Calculated properties

| Crystal | Symmetry | Case | lab value | Method | Result |
|---|---|---|---|---|---|
| Li2La2Pr4Ga | I4/mmm | - | - | r2SCAN meta-GGA | modulus of elasticity in shear 18 GPa; Young's modulus of elasticity 44 GPa |
| orthorhombic PtRh$_{3}$Y$_{3}$LaSbTe$_{3}$ | #38 | temperature: 600, bands: hse06, carriers: holes, doping: 19 | - | strained cells' levels (r²SCAN, without spin-orbit coupling) | DP constant for holes 1.7 eV |
| Pt3AlO6 | R3m | - | - | r2SCAN meta-GGA | modulus of elasticity in shear 36 GPa; Young's modulus of elasticity 92 GPa |
| tetragonal Ag$_{4}$TlS$_{3}$ | #123 | - | - | r2SCAN meta-GGA | computed E$_{g}$ 0.0 eV |
| orthorhombic GeSiO$_{4}$ | #65 | - | - | r²SCAN+rVV10 | modulus of elasticity in shear 184 GPa; Young's modulus of elasticity 456 GPa |
| T′-La2PdO4 | I4/mmm | - | density = 7.177 g/cm³ (powder, X-ray) | r2SCAN meta-GGA | ρ 7.11 g/cc; energy relative to the most stable decomposition products 40 meV per atom; DOS at the Fermi level 0.41 per eV per atom |
| monoclinic SnZrO$_{4}$ | #13 | - | - | r2SCAN meta-GGA | r2SCAN-BTE phonon thermal conductivity at 300 K, maximised over all directions 14.43 W/mK |
| tetragonal CdCuAgGeTe$_{4}$ | #82 | temperature: 300 | - | Boltzmann equation in PET-MAD, on a structure that the potential relaxed and DFT didn't | proportion of lattice thermal conductivity due to interband phonon tunnelling at 300 K (Boltzmann transport, machine-learned interatomic potential) 3.05 %; 4ph share of the total scattering rate of heat-carrying phonons at 300 K (phonon BTE with an ML potential) 19.7 %; mean free path above which phonons carry half of the heat at 300 K (Boltzmann transport, machine-learned potential) 91.6 nm; lattice thermal conductivity along the a axis at 300 K from the Boltzmann transport equation with a machine learning interatomic potential 2.68 W/mK; phononic thermal conductivity κ$_{ph}$ parallel to the crystallographic b axis at 300 K from the BTE with a machine learning potential (MLP) 2.68 W/mK; c-axis lattice thermal conductivity at 300 K from the Boltzmann transport equation with a machine-learned potential 2.72 W/mK |
| tetragonal ZrSc$_{3}$N$_{4}$ | #139 | - | - | r2SCAN meta-GGA | r2SCAN resistivity of a square wire of width 8 nm at 300 K, including any spin-orbit correction 24.7 μΩ cm; Drude relaxation time at 300 K (r2SCAN, with any spin-orbit correction) 17.4 fs; phonon contribution to the electrical resistivity at 77 K (Ziman formula) 0.37 μΩ cm; Drude plasma energy at the r2SCAN level, with any correction for the spin-orbit interaction 5.06 eV; relative increase in electron-phonon resistivity with temperature at 300 K in r²SCAN (spin-orbit correction included, if any) 0.528 % per K; ratio of worst-direction to best-direction resistivity in r2SCAN, after any SOC correction 1.06 |
| orthorhombic AlAs | #55 | - | - | DD-r²SCANH with spin-orbit coupling | DD-r2SCANH minimum direct gap minus fundamental gap 0.05 eV |
| AgAs2 | Pca21 | - | - | HSE06 hybrid DFT | computed min. direct gap 1.08 eV; ρ 6.09 g/cc; energy relative to the most stable decomposition products 16 meV per atom |
| trigonal Ga$_{2}$Co$_{4}$O$_{9}$(01$\bar{1}$2) slab | #165 | spin-restricted | - | r2SCAN meta-GGA | surface energy per unit area 1.7 J/m2 |